DFT results

PBEsol run on silicon ditelluride (SiTe2) (#14) (remark: doubtful: it relaxed to a cell whose proportions differ from the given one's by over 8%) finished: mh* (harmonic average over directions) = 0.295 m0
PBEsol run on Mg3Hg3Se5Te (C2/m) finished: E_form = -0.59 eV/atom
r²SCAN run on Rh5Ag3 (#25) finished: E_form = 0.27 eV/atom
optB88-vdW run on Sr2PbH8 (#12), keeping the Sr2SnH8 lattice finished: computed band-gap energy = 1.30 eV